Calculated properties

compound, symmetry, system, theory, remark, result
ZnAl3, I4/mmm, -, PBEsol, -, density of states within about 0.2 eV of the Fermi level 0.371 states/eV per atom; mean Fermi velocity 14.33 10⁵ m/s; shear modulus (Hill average) 27.78 GPa; Young's modulus (Hill average) 74.95 GPa; elastic constant C11 117.5 GPa; elastic constant C12 71.36 GPa
Ti3SnC, Pm-3m, -, WC, -, density of states within about 0.2 eV of the Fermi level 1.166 states/eV per atom
NiHg, Pm-3m, -, rev-vdW-DF2, -, density of states within about 0.2 eV of the Fermi level 0.638 states/eV per atom; mean Fermi velocity 5.278 10⁵ m/s
WTa5, Cmmm, -, BLYP, -, density of states within about 0.2 eV of the Fermi level 1.150 states/eV per atom
TiCr2, Fd-3m, +1% uniaxial strain along [111], r2SCAN, -, "density of states within about 0.2 eV of the Fermi level 0.483 states/eV per atom; energy relative to the unstrained cell 0.965 meV/atom; uniaxial stress, positive in tension 2.320 GPa"
NiRu2W, P4/mmm, -2% uniaxial strain along [001], r2SCAN, -, "density of states within about 0.2 eV of the Fermi level 0.513 states/eV per atom; mean Fermi velocity 5.071 10⁵ m/s; energy relative to the unstrained cell 3.803 meV/atom; uniaxial stress, positive in tension -4.672 GPa"
Al3Ru2, I4/mmm, +2% uniaxial strain along [100], r2SCAN+rVV10+SOC, -, "density of states within about 0.2 eV of the Fermi level 0.244 states/eV per atom; energy relative to the unstrained cell 4.499 meV/atom; uniaxial stress, positive in tension 5.370 GPa"
Pd5Ti3, P4/mmm, -, HSE12s, "doubtful: the k-mesh, or the interpolation on it, may be too coarse", density of states within about 0.2 eV of the Fermi level 0.434 states/eV per atom